r2SCAN+U gives the (001) surface plane of BaMnO(BO3) (Pnma) (top layer O, then B, 2 O, Ba and O) a perpendicular relaxation of the outermost oxygen atoms away from the slab's central plane of -2.06 Å. r2SCAN gives the YMg2Pt(100) surface (Cmcm) (top layer YMg2Pt, then YMg2Pt) a perpendicular relaxation of the outermost yttrium atoms away from the slab's central plane of -0.18 Å, a perpendicular relaxation of the outermost platinum atoms away from the slab's central plane of -0.22 Å and a perpendicular relaxation of the outermost magnesium atoms away from the slab's central plane of 0.04 Å.